Simulation summary

compound	case	theory	remark	minimum La–N interatomic distance in charge state -1 [Å]	Δr(La) from the lattice site, q = -1 [Å]	minimum La–N interatomic distance in charge state -2 [Å]	Δr(La) from the lattice site, q = -2 [Å]
α-N4Si3	La-for-Si substitution, substitutional on Wyckoff letter c (multiplicity 6), nitrogen coordination number 4, mean neighbour distance 1.74 Å	DFT-HSE06	this charge state isn't settled	2.32	2.21	2.41	2.25